F_O defect in amorphous InGaZnO4 with a low mass density of 5.24 g cm⁻³, at an O site originally bonded to Zn at 1.99 Å, Zn at 2.00 Å, In at 2.05 Å, In at 2.16 Å | HSE06 (remark: a learned potential made the glass; not checked against measurements; one site in one model; the ion has left its site, so it's more like an interstitial near a neutral vacancy) | (−/+) level's depth below the conduction band minimum -0.20 eV
N_O defect in a-Ga-Zn-O (Ga/Zn = 5/1), at an O site originally bonded to Ga at 1.82 Å, Ga at 1.84 Å, Ga at 1.95 Å | r2SCAN (remark: a learned potential made the glass; not checked against measurements, and a related check on crystals missed; a single hole may be bound too weakly; one site in one model; may include the glass's own relaxation; includes a lasting rearrangement of the glass) | (0/+) level's depth below the conduction band minimum 0.21 eV | (0/+) level relative to the valence band maximum 1.90 eV